Simulation summary

crystal  space group  system  theory  median mean free path Λ of thermal energy carriers [nm]  median phonon group velocity (heat-carrying modes) [km s⁻¹]  median lifetime of heat-carrying phonons [ps]
Tl4Ce3YS8  R-3m, No. 166  temp. 300 K  r2SCAN+rVV10  10  1.6  5.4